At the r2SCAN meta-GGA level, Ca7Ti8SnO24 in I-4m2 shows an optical dielectric constant calculated with r2SCAN of 5.95.